First-principles data

ordered In₀.₄Al₀.₆N [R3m], at 5 GPa / HSE06 / calculated lowest direct band-gap energy E_dir: 2.178 eV